Computed values

At the r2SCAN+rVV10 level, F-substituted (2.0 N per nm², 3 F per N removed) GaN(10$\bar{1}$0) with one F atop each top Ga and one H atop each top N (surface unit cell of 0.99 nm²) (remark: a rebuilt layer, which a real surface needn't reach; from a provisional projection) shows a pre-modification mean ICOHP of the back bonds to N that survive, at surface Ga that becomes bonded to 1 added F of -5.66 eV and a post-modification mean ICOHP of surviving back bonds to N at surface Ga bonded to 1 added F of -6.08 eV.